Calculated properties

Formula  Symmetry  Functional  Result
NiRh5Pt4  P4/mmm, no. 123  DFT-r2SCAN  mean Bader charge (Ni) 0.25 e; mean Bader charge (Rh) 0.11 e; mean Bader charge (Pt) -0.20 e
Zr2Rh5Ge  Pbam, no. 55  DFT-r2SCAN  mean Bader charge (Zr) 1.75 e; mean Bader charge (Rh) -0.73 e; mean Bader charge (Ge) 0.13 e
TlAuSnTe2  P2/c  r2SCAN+rVV10  mean Bader charge (Tl) 0.45 e; mean Bader charge (Au) -0.42 e; mean Bader charge (Sn) 0.77 e; mean Bader charge (Te) -0.40 e
K2UPu2S6  C2/m, no. 12  r2SCAN+rVV10  mean Bader charge (K) 0.82 e; mean Bader charge (U) 2.12 e; mean Bader charge (Pu) 1.83 e; mean Bader charge (S) -1.24 e
MnRh14Ir  P4/mmm, no. 123  DFT-r2SCAN  mean Bader charge (Mn) 0.91 e; mean Bader charge (Rh) -0.05 e; mean Bader charge (Ir) -0.18 e
Nb2Pd3Pt4  C2/m, no. 12  DFT-r2SCAN  mean Bader charge (Nb) 1.64 e; mean Bader charge (Pd) -0.26 e; mean Bader charge (Pt) -0.62 e
VCr4Ga  C2/m, no. 12  DFT-r2SCAN  mean Bader charge (V) 0.48 e; mean Bader charge (Cr) 0.03 e; mean Bader charge (Ga) -0.62 e
AgMnO3  Cmmm  r2SCAN+U  mean Bader charge (Ag) 0.98 e; mean Bader charge (Mn) 2.00 e; mean Bader charge (O) -0.99 e
Na3OsO5  P3121  DFT-r2SCAN  mean Bader charge (Na) 0.89 e; mean Bader charge (Os) 2.64 e; mean Bader charge (O) -1.06 e
TiNbAu  P2_1/m, no. 11  DFT-r2SCAN  mean Bader charge (Ti) 1.17 e; mean Bader charge (Nb) -0.06 e; mean Bader charge (Au) -1.11 e
CaPt2Ge2  P4/nmm, no. 129  DFT-r2SCAN  mean Bader charge (Ca) 1.46 e; mean Bader charge (Pt) -1.09 e; mean Bader charge (Ge) 0.36 e
Sr3InSn3  C2/m  DFT-r2SCAN  mean Bader charge (Sr) 1.33 e; mean Bader charge (In) -0.36 e; mean Bader charge (Sn) -1.22 e
Ca5Cu2  C2/c, no. 15  DFT-r2SCAN  mean Bader charge (Ca) 1.12 e; mean Bader charge (Cu) -2.81 e
Sc4Rh12P  Im-3m  DFT-r2SCAN  mean Bader charge (Sc) 1.63 e; mean Bader charge (Rh) -0.56 e; mean Bader charge (P) 0.20 e
CaSnO3 (calcium stannate)  P2_1/c, no. 14  DFT-r2SCAN  mean Bader charge (Ca) 1.60 e; mean Bader charge (Sn) 2.53 e; mean Bader charge (O) -1.38 e
Ba3Au4Ga2  C2/m, no. 12  DFT-r2SCAN  mean Bader charge (Ba) 1.31 e; mean Bader charge (Au) -0.97 e; mean Bader charge (Ga) -0.01 e